* amorphous Ga-Zn-O with Ga:Zn = 1:1, Ga atom (bonded to 4 O; to 5 O without the defect; 3.94 Å from the defect) at an O vacancy holding one H (charge +1; as H on metal; the missing O was bonded to 1 Ga and 3 Zn; nearest metals Zn at 2.0 Å, Zn at 2.0 Å, Ga at 2.1 Å, Zn at 2.1 Å and Ga at 3.2 Å): r²SCAN (remark: not checked against measurements; a learned potential made the glass; without the cell's charged background, about 0.2 eV higher per unit of positive charge; with the core hole its sign may differ) initial-state chemical shift of the Ga 1s binding energy from its mean in the defect-free film 0.38 eV, change in the atom's initial-state Ga 1s binding energy on introducing the defect 0.41 eV
* amorphous indium gallium zinc oxide with an atomic ratio of In:Ga:Zn = 1:4:1, Ga atom (bonded to 4 O; 3.45 Å from the defect) at an O vacancy holding one H (charge +1; as H on metal; the missing O was bonded to 1 In and 2 Ga; nearest metals Ga at 1.8 Å, Ga at 1.9 Å, In at 2.4 Å, Ga at 3.2 Å and Ga at 3.5 Å): r²SCAN (remark: not checked against measurements; a learned potential made the glass; without the cell's charged background, about 0.2 eV higher per unit of positive charge; with the core hole its sign may differ) initial-state chemical shift of the Ga 1s binding energy from its mean in the defect-free film 0.25 eV, change in the atom's initial-state Ga 1s binding energy on introducing the defect 0.00 eV
* amorphous In-Ga oxide (In:Ga = 2:1), Ga atom (bonded to 4 O; 3.98 Å from the defect) at an O vacancy (charge +2; the missing O was bonded to 4 In; nearest metals In at 2.3 Å, In at 2.3 Å, In at 2.5 Å, In at 2.7 Å and Ga at 3.8 Å): r²SCAN (remark: not checked against measurements; a learned potential made the glass; without the cell's charged background, about 0.2 eV higher per unit of positive charge; with the core hole its sign may differ) initial-state chemical shift of the Ga 1s binding energy from its mean in the defect-free film 0.29 eV, change in the atom's initial-state Ga 1s binding energy on introducing the defect -0.09 eV
* amorphous In-Ga oxide (In:Ga = 1:5), Ga atom (bonded to 5 O; 3.84 Å from the defect) at an O vacancy with one H 2.8 Å away (charge -1; as H on metal; the missing O was bonded to 3 Ga; the metals nearest to the vacant site are Ga at 1.5 Å, Ga at 1.7 Å, Ga at 2.2 Å, Ga at 3.2 Å and Ga at 3.3 Å): r²SCAN (remark: not checked against measurements; a learned potential made the glass; metals trap two of the electrons, and in HSE06 such forms are almost never as stable as charge +1; without the cell's charged background, about 0.2 eV higher per unit of positive charge; with the core hole its sign may differ) initial-state chemical shift of the Ga 1s binding energy from its mean in the defect-free film -0.41 eV, change in the atom's initial-state Ga 1s binding energy on introducing the defect -0.34 eV
* amorphous indium gallium zinc oxide with an atomic ratio of In:Ga:Zn = 1:3:6, Ga atom (bonded to 4 O; 3.41 Å from the defect) at an O vacancy holding one H (charge -1; as H on metal; the missing O was bonded to 2 Ga and 1 Zn; nearest metals Ga at 1.7 Å, Zn at 1.9 Å, Ga at 2.5 Å, Zn at 3.2 Å and Ga at 3.3 Å): r²SCAN (remark: not checked against measurements; a learned potential made the glass; it may ionize in a larger cell; metals trap two of the electrons, and in HSE06 such forms are almost never as stable as charge +1; without the cell's charged background, about 0.2 eV higher per unit of positive charge; with the core hole its sign may differ) initial-state chemical shift of the Ga 1s binding energy from its mean in the defect-free film -0.70 eV, change in the atom's initial-state Ga 1s binding energy on introducing the defect -0.17 eV
* amorphous Ga-Zn-O with Ga:Zn = 1:5, Ga atom (bonded to 4 O; 3.12 Å from the defect) at interstitial H (charge -1; as a hydroxyl; nearest metals Zn at 2.4 Å, Zn at 2.4 Å, Zn at 2.5 Å, Ga at 2.6 Å and Zn at 2.8 Å): r²SCAN (remark: not checked against measurements; a learned potential made the glass; metals trap two of the electrons, and in HSE06 such forms are almost never as stable as charge +1; without the cell's charged background, about 0.2 eV higher per unit of positive charge; with the core hole its sign may differ) initial-state chemical shift of the Ga 1s binding energy from its mean in the defect-free film -0.07 eV, change in the atom's initial-state Ga 1s binding energy on introducing the defect 0.15 eV
* amorphous indium gallium zinc oxide with an atomic ratio of In:Ga:Zn = 3:1:2, Ga atom (bonded to 4 O; 3.28 Å from the defect) at an O vacancy holding two H (charge 0; as two H on metals; the missing O was bonded to 1 In and 2 Zn; nearest metals Zn at 2.0 Å, In at 2.0 Å, Zn at 2.3 Å, In at 3.2 Å and Ga at 3.5 Å): r²SCAN (remark: not checked against measurements; a learned potential made the glass; with the core hole its sign may differ) initial-state chemical shift of the Ga 1s binding energy from its mean in the defect-free film 0.28 eV, change in the atom's initial-state Ga 1s binding energy on introducing the defect 0.00 eV
* amorphous indium gallium zinc oxide with an atomic ratio of In:Ga:Zn = 2:3:1, Ga atom (bonded to 4 O; 3.38 Å from the defect) at an O vacancy holding two H (charge +2; as one H on metal and a hydroxyl; the missing O was bonded to 2 In and 2 Ga; nearest metals Ga at 1.9 Å, Ga at 2.4 Å, In at 2.5 Å, In at 3.0 Å and In at 3.4 Å): r²SCAN (remark: not checked against measurements; a learned potential made the glass; without the cell's charged background, about 0.2 eV higher per unit of positive charge; with the core hole its sign may differ) initial-state chemical shift of the Ga 1s binding energy from its mean in the defect-free film 0.35 eV, change in the atom's initial-state Ga 1s binding energy on introducing the defect 0.26 eV
* a-Ga2O3, Ga atom (neighbours O at 1.83, 1.85, 1.86 and 1.88 Å; nearest metal Ga at 2.92 Å), quenched structure 5, no defects: r²SCAN (remark: not checked against measurements; a learned potential made the glass) initial-state chemical shift of the Ga 1s binding energy from its mean in the defect-free film 0.39 eV
* amorphous indium gallium zinc oxide with an atomic ratio of In:Ga:Zn = 3:2:1, Ga atom (with a share of the trapped electrons; neighbours O at 1.87, 1.93, 1.98 and 2.24 Å; nearest metal In at 2.58 Å; 1.64 Å from the defect) at an O vacancy (charge 0; the missing O was bonded to 1 In, 2 Ga and 1 Zn; nearest metals In at 1.6 Å, Ga at 1.6 Å, Ga at 2.7 Å, Zn at 3.1 Å and Ga at 3.2 Å): r²SCAN (remark: not checked against measurements; a learned potential made the glass; the structure isn't a minimum in HSE06; with the core hole its sign may differ) initial-state chemical shift of the Ga 1s binding energy from its mean in the defect-free film -0.05 eV, change in the atom's initial-state Ga 1s binding energy on introducing the defect -0.12 eV
* amorphous InGaZnO4, Ga atom (bonded to 4 O; to 5 O without the defect; 2.36 Å from the defect) at an O vacancy (charge +2; the missing O was bonded to 2 In and 2 Ga; nearest metals In at 2.2 Å, Ga at 2.3 Å, Ga at 2.4 Å, In at 2.7 Å and Ga at 3.3 Å): r²SCAN (remark: not checked against measurements; a learned potential made the glass; without the cell's charged background, about 0.2 eV higher per unit of positive charge; with the core hole its sign may differ) initial-state chemical shift of the Ga 1s binding energy from its mean in the defect-free film 0.39 eV, change in the atom's initial-state Ga 1s binding energy on introducing the defect 0.29 eV
* amorphous Ga-Zn-O with Ga:Zn = 2:1, Ga atom (bonded to 5 O; 2.27 Å from the defect) at interstitial H (charge +1; as a hydroxyl; nearest metals Ga at 2.3 Å, Zn at 2.6 Å, Zn at 2.6 Å, Ga at 3.0 Å and Zn at 3.3 Å): r²SCAN (remark: not checked against measurements; a learned potential made the glass; without the cell's charged background, about 0.2 eV higher per unit of positive charge; with the core hole its sign may differ) initial-state chemical shift of the Ga 1s binding energy from its mean in the defect-free film 0.11 eV, change in the atom's initial-state Ga 1s binding energy on introducing the defect 0.18 eV
* amorphous indium gallium zinc oxide with an atomic ratio of In:Ga:Zn = 3:1:1, Ga atom (bonded to 4 O; 3.60 Å from the defect) at an O vacancy holding one H (charge +1; as H on metal; the missing O was bonded to 2 In and 2 Zn; nearest metals Zn at 1.7 Å, Zn at 1.8 Å, In at 2.5 Å, In at 2.7 Å and Zn at 3.6 Å): r²SCAN (remark: not checked against measurements; a learned potential made the glass; without the cell's charged background, about 0.2 eV higher per unit of positive charge; with the core hole its sign may differ) initial-state chemical shift of the Ga 1s binding energy from its mean in the defect-free film 0.20 eV, change in the atom's initial-state Ga 1s binding energy on introducing the defect -0.01 eV
* amorphous In-Ga-O with In:Ga = 1:1, Ga atom (with a share of the trapped electrons; neighbours O at 1.91, 1.92, 2.04 and 2.08 Å; nearest metal Ga at 3.00 Å; 1.52 Å from the defect) at an O vacancy (charge 0; the missing O was bonded to 3 In and 1 Ga; nearest metals Ga at 1.5 Å, In at 2.0 Å, In at 2.4 Å, In at 2.5 Å and Ga at 3.5 Å): r²SCAN (remark: not checked against measurements; a learned potential made the glass; with the core hole its sign may differ) initial-state chemical shift of the Ga 1s binding energy from its mean in the defect-free film 0.13 eV, change in the atom's initial-state Ga 1s binding energy on introducing the defect 0.22 eV
* amorphous Ga-Zn oxide (Ga:Zn = 5:1), Ga atom (bonded to 4 O; 3.21 Å from the defect) at an O vacancy holding one H (charge +1; as H on metal; the missing O was bonded to 3 Ga; nearest metals Ga at 1.6 Å, Ga at 1.9 Å, Ga at 3.0 Å, Ga at 3.2 Å and Ga at 3.6 Å): r²SCAN (remark: not checked against measurements; a learned potential made the glass; includes a lasting rearrangement of the glass; without the cell's charged background, about 0.2 eV higher per unit of positive charge; with the core hole its sign may differ) initial-state chemical shift of the Ga 1s binding energy from its mean in the defect-free film 0.23 eV, change in the atom's initial-state Ga 1s binding energy on introducing the defect 0.52 eV
* amorphous indium gallium zinc oxide with an atomic ratio of In:Ga:Zn = 1:2:1, Ga atom (bonded to 5 O; 3.81 Å from the defect) at interstitial H (charge -1; as a hydroxyl; nearest metals Ga at 2.5 Å, In at 2.7 Å, In at 3.0 Å, Ga at 3.1 Å and Zn at 3.1 Å): r²SCAN (remark: not checked against measurements; a learned potential made the glass; it may ionize in a larger cell; metals trap two of the electrons, and in HSE06 such forms are almost never as stable as charge +1; without the cell's charged background, about 0.2 eV higher per unit of positive charge; with the core hole its sign may differ) initial-state chemical shift of the Ga 1s binding energy from its mean in the defect-free film -0.26 eV, change in the atom's initial-state Ga 1s binding energy on introducing the defect 0.12 eV
* amorphous In-Ga-O with In:Ga = 1:2, Ga atom (bonded to 5 O; 3.87 Å from the defect) at an O vacancy holding one H (charge +1; as H on metal; the missing O was bonded to 3 Ga; nearest metals Ga at 1.6 Å, Ga at 2.8 Å, Ga at 2.9 Å, In at 3.1 Å and Ga at 3.5 Å): r²SCAN (remark: not checked against measurements; a learned potential made the glass; without the cell's charged background, about 0.2 eV higher per unit of positive charge; with the core hole its sign may differ) initial-state chemical shift of the Ga 1s binding energy from its mean in the defect-free film -0.04 eV, change in the atom's initial-state Ga 1s binding energy on introducing the defect 0.08 eV
* amorphous indium gallium zinc oxide with an atomic ratio of In:Ga:Zn = 2:1:1, Ga atom (with a share of the trapped electrons; neighbours O at 1.96, 2.00, 2.03 and 2.22 Å; nearest metal Ga at 2.48 Å; 1.63 Å from the defect) at an O vacancy holding one H (charge -1; as H on metal; the missing O was bonded to 1 In, 2 Ga and 1 Zn; nearest metals Ga at 1.6 Å, Ga at 1.6 Å, Zn at 2.1 Å, In at 2.1 Å and In at 3.7 Å): r²SCAN (remark: not checked against measurements; a learned potential made the glass; it may ionize in a larger cell; metals trap two of the electrons, and in HSE06 such forms are almost never as stable as charge +1; without the cell's charged background, about 0.2 eV higher per unit of positive charge; with the core hole its sign may differ) initial-state chemical shift of the Ga 1s binding energy from its mean in the defect-free film 0.38 eV, change in the atom's initial-state Ga 1s binding energy on introducing the defect 0.07 eV
* amorphous Ga-Zn-O with Ga:Zn = 1:2, Ga atom (bonded to 5 O; 3.47 Å from the defect) at an O vacancy holding one H (charge +1; as H on metal; the missing O was bonded to 4 Zn; nearest metals Zn at 1.7 Å, Zn at 1.9 Å, Zn at 2.1 Å, Zn at 2.4 Å and Zn at 3.4 Å): r²SCAN (remark: not checked against measurements; a learned potential made the glass; without the cell's charged background, about 0.2 eV higher per unit of positive charge; with the core hole its sign may differ) initial-state chemical shift of the Ga 1s binding energy from its mean in the defect-free film 0.12 eV, change in the atom's initial-state Ga 1s binding energy on introducing the defect -0.06 eV
* amorphous indium gallium zinc oxide with an atomic ratio of In:Ga:Zn = 1:1:2, Ga atom (bonded to 4 O; 3.77 Å from the defect) at an O vacancy with one H 2.2 Å away (charge -1; as H on metal; the missing O was bonded to 2 Ga and 1 Zn; the metals nearest to the vacant site are Ga at 1.6 Å, Zn at 1.7 Å, Ga at 2.7 Å, Zn at 3.1 Å and Zn at 3.2 Å): r²SCAN (remark: not checked against measurements; a learned potential made the glass; metals trap two of the electrons, and in HSE06 such forms are almost never as stable as charge +1; includes a lasting rearrangement of the glass; without the cell's charged background, about 0.2 eV higher per unit of positive charge; with the core hole its sign may differ) initial-state chemical shift of the Ga 1s binding energy from its mean in the defect-free film -0.14 eV, change in the atom's initial-state Ga 1s binding energy on introducing the defect -0.07 eV